When BaPb3Te4 (space group Cmmm) is calculated with r2SCAN + spin-orbit coupling, the SOC-induced valence-band spin splitting is 0.00 meV, the valence-band linear Rashba/Dresselhaus spin-splitting coefficient is 0.00 eV Å, the magnitude of the conduction-band spin splitting is 0.00 meV and the coefficient α of the linear-in-k spin splitting in the conduction band is 0.00 eV Å. We ran r2SCAN + spin-orbit coupling on monoclinic K<sub>2</sub>Sc<sub>2</sub>ZrS<sub>6</sub> (space group C2/m) and found that its SOC-induced valence-band spin splitting is 0.00 meV, its valence-band linear Rashba/Dresselhaus spin-splitting coefficient is 0.00 eV Å, its magnitude of the conduction-band spin splitting is 0.00 meV and its coefficient α of the linear-in-k spin splitting in the conduction band is 0.00 eV Å. When monoclinic Na<sub>4</sub>LiIO<sub>6</sub> (space group C2/m) is calculated with r2SCAN + spin-orbit coupling, the SOC-induced valence-band spin splitting is 0.00 meV, the valence-band linear Rashba/Dresselhaus spin-splitting coefficient is 0.00 eV Å, the magnitude of the conduction-band spin splitting is 0.00 meV and the coefficient α of the linear-in-k spin splitting in the conduction band is 0.00 eV Å. When triclinic C<sub>14</sub>H<sub>14</sub>N<sub>2</sub>O (space group P-1) is calculated with r2SCAN + spin-orbit coupling, the SOC-induced valence-band spin splitting is 0.00 meV, the valence-band linear Rashba/Dresselhaus spin-splitting coefficient is 0.00 eV Å, the magnitude of the conduction-band spin splitting is 0.00 meV and the coefficient α of the linear-in-k spin splitting in the conduction band is 0.00 eV Å. We ran r2SCAN + spin-orbit coupling on triclinic InPSeS<sub>3</sub> (space group P1) and found that its SOC-induced valence-band spin splitting is 0.00 meV, its valence-band linear Rashba/Dresselhaus spin-splitting coefficient is 0.08 eV Å, its magnitude of the conduction-band spin splitting is 6 meV and its coefficient α of the linear-in-k spin splitting in the conduction band is 0.10 eV Å. We ran r2SCAN + spin-orbit coupling on monoclinic C<sub>12</sub>H<sub>12</sub>Cl<sub>6</sub>Cu<sub>2</sub>Zr (space group P2<sub>1</sub>/m) and found that its SOC-induced valence-band spin splitting is 0.00 meV, its valence-band linear Rashba/Dresselhaus spin-splitting coefficient is 0.00 eV Å, its magnitude of the conduction-band spin splitting is 0.00 meV and its coefficient α of the linear-in-k spin splitting in the conduction band is 0.00 eV Å. We ran r2SCAN + spin-orbit coupling on monoclinic CsLiZnCl<sub>4</sub> (space group P2<sub>1</sub>/m) and found that its SOC-induced valence-band spin splitting is 0.00 meV, its valence-band linear Rashba/Dresselhaus spin-splitting coefficient is 0.00 eV Å, its magnitude of the conduction-band spin splitting is 0.00 meV and its coefficient α of the linear-in-k spin splitting in the conduction band is 0.00 eV Å. We ran r2SCAN + spin-orbit coupling on orthorhombic Ag<sub>4</sub>Bi<sub>2</sub>O<sub>5</sub> (space group Pnna) and found that its SOC-induced valence-band spin splitting is 0.00 meV, its valence-band linear Rashba/Dresselhaus spin-splitting coefficient is 0.00 eV Å, its magnitude of the conduction-band spin splitting is 0.00 meV and its coefficient α of the linear-in-k spin splitting in the conduction band is 0.00 eV Å. We ran r2SCAN + spin-orbit coupling on monoclinic Ca<sub>2</sub>Cu<sub>2</sub>ThS<sub>5</sub> (space group C2/m) and found that its SOC-induced valence-band spin splitting is 0.00 meV, its valence-band linear Rashba/Dresselhaus spin-splitting coefficient is 0.00 eV Å, its magnitude of the conduction-band spin splitting is 0.00 meV and its coefficient α of the linear-in-k spin splitting in the conduction band is 0.00 eV Å. When orthorhombic K<sub>2</sub>NaCaBr<sub>5</sub> (space group Cmc2<sub>1</sub>) is calculated with r2SCAN + spin-orbit coupling, the SOC-induced valence-band spin splitting is 14 meV, the valence-band linear Rashba/Dresselhaus spin-splitting coefficient is 0.19 eV Å and the magnitude of the conduction-band spin splitting is 0.00 meV. When Sr4As2O (space group P21/m) is calculated with r2SCAN + spin-orbit coupling, the SOC-induced valence-band spin splitting is 0.00 meV, the valence-band linear Rashba/Dresselhaus spin-splitting coefficient is 0.00 eV Å, the magnitude of the conduction-band spin splitting is 0.00 meV and the coefficient α of the linear-in-k spin splitting in the conduction band is 0.00 eV Å. We ran r2SCAN + spin-orbit coupling on langbeinite-type K<sub>2</sub>Zn<sub>2</sub>Be<sub>3</sub>F<sub>12</sub> and found that its SOC-induced valence-band spin splitting is 0.00 meV and its magnitude of the conduction-band spin splitting is 0.00 meV.